Computed values

| compound | space group | functional | valence-band spin splitting Δ$_v$ [meV] | spin-splitting coefficient α$_{VB}$ [eV Å] | conduction band spin-splitting energy [meV] | coefficient α of the linear-in-k spin splitting in the conduction band [eV Å] |
|---|---|---|---|---|---|---|
| aragonite CaCO$_3$ | Pnma | r2SCAN with spin–orbit coupling | 0.00 | 0.00 | 0.00 | 0.00 |